Simulation summary

[HSE06 hybrid DFT] oxygen monovacancy in the near-interface region of nitrogen-incorporated SiO₂ on the 4H-SiC polar faces, nitrided SiO₂/4H-SiC(0001) interface 1 (Si face), 3.9 Å into the a-SiO₂, site coordinated by 2 Si (remark: one site in one model; not converged with the cell's size; this method missed its lab check): effective correlation energy U (charge +1) = -1.01 eV